Simulation summary

We ran PBEsol on monoclinic Lu₂AlNbO₇ in Cm, #8 (-0.8% biaxial strain parallel to (001)) (remark: doubtful) and found that its electron effective mass is 2.68 m_e.
When monoclinic CdC₂N₂S₂ in C2/c, #15 (keeping the CaC₂N₂S₂ lattice) is calculated with LDA, the electron effective mass is 0.76 m_e.
When β-acetonitrile (C₂H₃N) in Cmc2₁, #36 is calculated with HSE12, the electron effective mass is 1.22 m_e.
We ran PBEsol+D3 on ZnAg2SiTe3S in P1 and found that its electron effective mass is 0.10 m_e.